Simulation summary

crystal  symmetry  system  theory  result
orthorhombic W2TaMo3  Cmm2, orthorhombic  in the unit cell of Ti2TaMo3  hybrid DFT (HSE06)  computed VBM–CBM gap 0.0 eV
Cu2ZnIn2Se4S  Cm  -  DFT (r2SCAN)  lowest zone-center optical phonon frequency (negative if imaginary) 42.15 cm^-1